Computed values

vacuum-separated ZrO$_2$ (112) slab containing 8 cation planes and constructed from the tetragonal structure (space group P42/nmc), 3 oxygen per 37 Å² of each face exchanged for 2 fluorine apiece, indices for lattice parameters 3.6, 3.6 and 5.2 Å
functional: r²SCAN on r²SCAN+rVV10 geometries
remark: not checked against measurements; it may have no barrier to the lower form; only metastable
surface energy (mean of both faces, relative to the crystal and free HF and H2O at 0 K): -1.3 J/m2
energy relative to the bulk monoclinic (P21/c) phase and free HF and H2O at 0 K: -290.5 meV per cation
energy change from the bare film (per O replaced by 2 F, taking up HF and giving off H2O, negative if favorable): -2.305 eV
magnitude of the difference between its faces' vacuum levels: 0.00 eV

vacuum-separated HfO$_2$ (110) slab containing 6 cation planes and constructed from the tetragonal structure (space group P42/nmc), indices referred to a 3.6 × 3.6 × 5.2 Å cell, in-plane lattice parameters optimized, as-cut areas used, clean surfaces, symmetry-constrained
functional: HSE06 on r²SCAN+rVV10 geometries
remark: not checked against measurements; keeps its phase only while its symmetry is held
surface energy (mean of both faces): 1.8 J/m2
energy relative to the bulk monoclinic (P21/c) phase: 634.6 meV per cation
magnitude of the difference between its faces' vacuum levels: 0.00 eV

a free-standing (010) film of 5 cation layers cut from non-polar orthorhombic (Pbcn) Hf0.5Zr0.5O2, indexed on a 4.9 × 5.7 × 5.2 Å cell, Hf and Zr in alternate planes, bare
functional: r²SCAN+rVV10
remark: not checked against measurements
surface energy (mean of both faces): 1.6 J/m2
energy relative to the bulk monoclinic (P21/c) phase: 645.1 meV per cation
energy of the crystal that it was cut from relative to the bulk monoclinic (P21/c) phase: 131.9 meV per cation
magnitude of the difference between its faces' vacuum levels: 0.22 eV